Computed values

## cubic SnBaO3, initial space group R3m
GGA-PBEsol results
formation energy: -2.3 eV/atom

## rutile-type MoO2
GGA-PBEsol results
remark: doubtful: it includes the strain energy of another functional's geometry
formation energy: -2.0 eV/atom
lab value: formation enthalpy = -130 kcal/mol, or -1.879 eV/atom (tetragonal, TiO2 type, 298 K)

## monoclinic SnZrHf2O8 (C2/m)
r2SCAN+rVV10 results
remark: doubtful: it includes the strain energy of another functional's geometry
formation energy: -3.3 eV/atom

## Ti4CN3 (C2/m)
GGA-PBEsol results
remark: doubtful: it includes the strain energy of another functional's geometry
formation energy: -1.9 eV/atom

## tetragonal ordered Sn0.5Ge0.5O (P4/nmm)
rev-vdW-DF2 results
formation energy: -1.3 eV/atom

## cubic ordered Sr0.5Ca0.5Pt3O4 (Pm-3)
GGA-PBEsol results
formation energy: -1.2 eV/atom

## orthorhombic ordered Ge0.375Si0.625 (Cmm2)
DFT-LDA results
remark: doubtful: it includes the strain energy of another functional's geometry
formation energy: 0.0 eV/atom

## trigonal GeSn2S3Se3 (P3m1)
PBE+D3(BJ) results
formation energy: -0.4 eV/atom